Calculated properties

At the HSE06 level, a neutral Se-on-Pb antisite (next to 6 Se) in Pb2SSe (space group Pmmm) (24-atom cell) shows a calculated E<sub>LUMO</sub> − E<sub>HOMO</sub> of 0.000 eV. At the rev-vdW-DF2 level, HfNi<sub>2</sub>Si<sub>2</sub> (space group I4/mmm, #139) shows a DOS within ~0.4 eV of E<sub>F</sub> of 0.535 states/eV per atom. At the PBEsol level, Pt substituting for Co in Y2Co2Zn (space group Immm) (1 in 12) (remark: doubtful: it relaxed to a cell whose proportions differ from the given one's by over 8%) shows a DOS within ~0.4 eV of E<sub>F</sub> of 0.792 states/eV per atom, a spin polarisation near the Fermi level of -2.85 %, a total magnetic moment per cell of 0.725 μB and a maximum local spin moment of 0.394 μB. At the vdW-DF3-opt2 level, the (010) facet of Sc<sub>4</sub>CP<sub>2</sub> (space group Pbam, #55) (15.5 Å film) (remark: doubtful: it includes the strain energy of another functional's geometry) shows an E<sub>surf</sub> of 1.82 J/m². According to HISS, the (100) surface of Pt2Pd2Ni5 (space group C2/m) (5.2 Å film) (remark: doubtful: the cells may be in different spin or electronic states, so their differences needn't come from the stated change) has a DOS within ~0.2 eV of E<sub>F</sub> of 0.261 states/eV per atom, a spin polarisation near the Fermi level of -18.99 % and a maximum local spin moment of 1.209 μB. According to r2SCAN, CoFeMn3Ge3 (space group P6_322) (remark: doubtful: it includes the strain energy of another functional's geometry) has an E<sub>mix</sub> (ref. Mn<sub>3</sub>Fe<sub>2</sub>Ge<sub>3</sub> and Mn<sub>3</sub>Co<sub>2</sub>Ge<sub>3</sub>, both P63/mcm) of 8.036 meV/atom. At the r²SCAN0 level, a Cl dopant on a Br site in CsBeBr<sub>3</sub> (space group R3m, #160) (1 in 27) shows a calculated maximum gap around the Fermi energy of 6.705 eV and a calculated E<sub>LUMO</sub> − E<sub>HOMO</sub> of 6.705 eV. According to LDA, PtTiNb<sub>2</sub>S<sub>8</sub> (space group P3m1, #156) has a DOS within ~0.4 eV of E<sub>F</sub> of 0.394 states/eV per atom. At the PBEsol level, the (0001) facet of Ta<sub>2</sub>Co<sub>3</sub>Au<sub>2</sub> (space group R-3m, #166) (13.3 Å film) shows a calculated energy band gap of 0.00 eV. According to HSEsol, the (001) surface of RhPt8Al2 (space group C2/m) (11.8 Å film) (remark: doubtful: it includes the strain energy of another functional's geometry) has an E<sub>surf</sub> of 2.13 J/m². According to sX-LDA, SrCa<sub>2</sub>O<sub>3</sub> (space group P-3m1, #164) has a calculated min. direct gap of 5.060 eV. At the r2SCAN level, BaFe<sub>2</sub>Si<sub>2</sub> (space group I4/mmm, #139) shows a ΔH<sub>f</sub> of -0.13 eV per atom. At the AM05 level, the (100) surface of CaCu2Al2 (space group P4/nmm) (8.3 Å film) shows an E<sub>surf</sub> of 1.28 J/m². According to PBEsol+D3(BJ), a neutral O interstitial defect in RbPbSbCl<sub>6</sub> (space group P312, #149) (27-atom cell, from the pure elements) (remark: doubtful: it includes the strain energy of another functional's geometry) has a defect formation enthalpy ΔH<sub>f</sub> of 0.66 eV. According to PBEsol, VCr<sub>8</sub> (space group I4/mmm, #139) has a mean atomic volume of 11.3 Å^3/atom. According to r²SCAN+D3(BJ)-ATM, the (010) facet of Sc<sub>6</sub>Sb<sub>5</sub>Se (space group C2/m, #12) (18.3 Å film) has a work function of 4.18 eV. According to HISS, a neutral Ti monovacancy (site 3 of 3) in Ti<sub>5</sub>Ru<sub>6</sub>Sb (space group Immm, #71) (24-atom cell) (remark: doubtful: the average over energy may be far from the value at the Fermi level itself, and can even change the other way) has a DOS within ~0.4 eV of E<sub>F</sub> of 0.316 states/eV per atom. According to sX-LDA, the (101) facet of Pd<sub>2</sub>Ge (space group I4/mmm, #139) (13.3 Å film) has a DOS within ~0.2 eV of E<sub>F</sub> of 0.286 states/eV per atom. At the r²SCAN+D3(BJ) level, a 2D sheet of platinum ditelluride (space group P6<sub>3</sub>mc, #186) (1 layer) shows an IP of 4.88 eV. At the r2SCAN level, the (110) facet of Hf<sub>4</sub>RuZn<sub>3</sub> (space group P4/mmm, #123) (9.2 Å film) shows a DOS within ~0.2 eV of E<sub>F</sub> of 0.711 states/eV per atom. According to OFR2, Hg substituting for In in L12 Pt3In (space group Pm-3m) (1 in 8) has a DOS within ~0.4 eV of E<sub>F</sub> of 0.739 states/eV per atom. According to r2SCAN, Bi substituting for S (site 2 of 3) in La3CuSiS7 (space group P63) (1 in 14) has a ΔE<sub>sub</sub> of 4.41 eV. According to PBEsol+D3(BJ), Ca3MgO12 (space group C2) (remark: doubtful: it includes the strain energy of another functional's geometry) has an E<sub>mix</sub> (ref. CaO<sub>3</sub> and MgO<sub>3</sub>, both Aea2) of -5.983 meV/atom. At the MACE-MPA-0 (machine-learned potential) level, a Hg dopant on an In site in CuAl2-type AgIn<sub>2</sub> (1 in 16) shows a ΔE<sub>sub</sub> of 0.12 eV.